Calculations on Sr2MnPtO6 (Fm-3m) with DFT (r2SCAN) yield an E_f of -2.07 eV atom⁻¹.
With DFT (r2SCAN), we obtain for LiCuCoF6 (P42nm) a volume of 10.5 Å3/atom.